Simulation summary

When V5Mo4Re (#123) is calculated with r²SCAN, the optical absorption per unit volume of a small spherical particle in water between 400 and 700 nm is 10 μm²/μm³ and the optical absorption per unit volume of a small spherical particle in water between 700 and 1350 nm is 4.0 μm²/μm³.
We ran r²SCAN on Ag2Au9Sb (#123) and found that its number of 4d electrons per silver atom in filled states is 9.9, its DOS-weighted average of E − EF over occupied Ag 4d states is -4.56 eV, its number of 5d electrons per gold atom in filled states is 9.8, its DOS-weighted average of E − EF over occupied Au 5d states is -4.34 eV, its number of 5s electrons per antimony atom in filled states is 1.9 and its DOS-weighted average of E − EF over occupied Sb 5s states is -9.32 eV.